MACE-MPA-0 (machine-learned potential) gives ScTlSeTe (R3m) an energy of formation of -1.10 eV/atom.

In the lab, SnS (Pnma) shows a smallest direct gap of 1.3 eV (orthorhombic, bulk). r2SCAN+rVV10 predicts that alpha-SnS has a computed smallest direct gap of 1.277 eV.

PBEsol gives In2Ga2AlP5 (R3m, #160) (under biaxial strain of -3.6% in the (0001) plane) a volume of 21.1 Å³/atom.

HSE06+D3(BJ) gives CdZnTe2 (R3m) a computed smallest direct gap of 1.533 eV.

HSE06@PBE gives AlB5P6 (P-62m, #189) (under 2 GPa pressure) a computed smallest direct gap of 0.903 eV.

TPSS predicts that InGa2Al3Sb6 (Pm, #6) has a computed band gap of 0.79 eV.

When MgSe (zinc blende, F-43m) is measured, the band gap is 4.05 eV (300 K). PBE gives rock-salt MgSe a computed smallest direct gap of 2.404 eV.

PBE predicts that Mg2Zn3O5 (R-3m, #166) (under 3 GPa pressure) has a mean electron mass of 0.26 m_e.

PBE predicts that Ni2AgGe (Fm-3m, #225) has a density of states within about 0.2 eV of the Fermi level of 0.577 states/eV per atom and a mean Fermi velocity of 5.702 10⁵ m/s.

r2SCAN predicts that BaMnSb2 (I4/mmm, #139) (under 8 GPa pressure) has a change in volume of -13.79 %.

PBEsol gives LaYSc2O6 (P4/mmm, #123) a volume of 12.8 Å³/atom.

PBEsol gives SiSn (P3m1, #156) a volume of 26.7 Å³/atom.